First-principles data

1. Cl6 Cs1 Rb1 Sn1 (#216), 1/1 SL: PBEsol computed band gap 2.5 eV